Be2 Cd1 Se3 (space group #43), interstitial O atom by r²SCAN, against HSE06's band edges → acceptor energy level E_A measured from the top of the valence band 1.31 eV, deepest defect transition level, from the nearer of the VBM and CBM 1.34 eV
scheelite-type BaMoO4 (space group I41/a), interstitial K by r²SCAN, against HSE06's band edges → acceptor energy level E_A measured from the top of the valence band 5.29 eV
Cd3 Mg1 Te4 (space group #38), As at the Te position by r²SCAN+rVV10, against HSE06's band edges → acceptor energy level E_A measured from the top of the valence band 0.38 eV, deepest defect transition level, from the nearer of the VBM and CBM 0.38 eV, peak emission energy E_em of the defect 1.27 eV, classical capture barrier 1.55 eV
Cd1 In1 P1 Se1 (space group #160), Mn at the In position by r²SCAN+rVV10, against HSE06's band edges → acceptor energy level E_A measured from the top of the valence band 0.34 eV, deepest defect transition level, from the nearer of the VBM and CBM 0.34 eV
Mg1 Se2 Zn1 (space group #31), P at the Se position by r²SCAN+rVV10, against HSE06's band edges → acceptor energy level E_A measured from the top of the valence band 1.03 eV, deepest defect transition level, from the nearer of the VBM and CBM 1.03 eV
cubic BN, Ge at the N position by r²SCAN, against HSE06's band edges → acceptor energy level E_A measured from the top of the valence band 3.29 eV, deepest defect transition level, from the nearer of the VBM and CBM 2.51 eV, peak emission energy E_em of the defect 1.91 eV, classical capture barrier 1.53 eV